First-principles data

Compound & Space group & Theory & Mean lattice thermal conductivity in r2SCAN at 300 K [W/(m K)] & Ratio of the best direction's lattice thermal conductivity to the worst's at 300 K by the Boltzmann equation in r2SCAN & Lattice thermal conductivity in its worst direction at 300 K by the Boltzmann equation in r2SCAN [W/(m K)] & Mean width of the phonons, as a share of their frequency, at 300 K by the Boltzmann equation in r2SCAN [%] \\
\hline
ScKO2 & R-3m, rhombohedral & Boltzmann equation in r2SCAN & 9.9 & 1.58 & 7.18 & 1.9 \\